AgGaP2SeS5 in P1 by PET-MAD-S 1.6+D3(BJ) (machine-learned potential) => formation energy -0.44 eV per atom
ordered FeIn₀.₂Al₀.₈ in P4/mmm by PBEsol => formation energy -0.21 eV per atom
Mg₃CuO₄ in R3̄m by PBEsol => formation energy -2.19 eV per atom
Sr₂AgCd in P2₁/m by WC => formation energy -0.31 eV per atom
Sc₅RhZn₄ in P4/mmm by SevenNet-l3i5 (machine-learned potential) => formation energy -0.52 eV per atom
Ti₄AlC₂Se in P6̄m2 by PET-OMAD-S (machine-learned potential) => formation energy -0.95 eV per atom
Mg₅HgO₆ in C2/m by optB88-vdW (remark: doubtful: it includes the strain energy of another functional's geometry) => formation energy -2.58 eV per atom
TiZrBi in P4/nmm by PET-OMat-S (machine-learned potential) => formation energy -0.14 eV per atom
W5P4 in I4/m by PBEsol => formation energy -0.40 eV per atom
Mn2Fe2Al7 in C2/m by PBEsol => formation energy -0.28 eV per atom
PdGeF₆ in R3̄m by PBEsol => formation energy -1.48 eV per atom
cobalt pyrovanadate (Co₂V₂O₇) in C2/c by r²SCAN => formation energy -2.08 eV per atom
In3GaAs3P in Cm by LDA => formation energy -0.23 eV per atom
KNa₂Au₃AsP in Cm, Cm order by PET-OMat-S (machine-learned potential) => formation energy -0.46 eV per atom
LuGaO₃ in C2/m by r²SCAN => formation energy -2.87 eV per atom
Cu₆InGe in P4/mmm by PBEsol => formation energy 0.01 eV per atom
ZrS in F-43m by r²SCAN => formation energy -1.18 eV per atom
GaAl₃BN₅ in Cm by HSE06 => formation energy -1.14 eV per atom
MnRuIrGa in R3m by HSE06 (remark: doubtful: it includes the strain energy of another functional's geometry) => formation energy -0.48 eV per atom
Mg₅BeNiSe₈ in Immm by PBEsol => formation energy -0.86 eV per atom
C₁₈H₁₀Cl₂Bi₂ in P2₁/c by vdW-DF3-opt2 (remark: doubtful: it includes the strain energy of another functional's geometry) => formation energy 0.14 eV per atom
Ru₃CuPtNi₇ in Pmmm by PBEsol => formation energy 0.16 eV per atom
HgRu₂P in Cmcm by MACE-MPA-0 (machine-learned potential) (remark: doubtful: it relaxed to a cell whose proportions differ from the given one's by over 8%) => formation energy -0.17 eV per atom
Cu₂HgIn₂Se₅ in Cm by r²SCAN => formation energy -0.49 eV per atom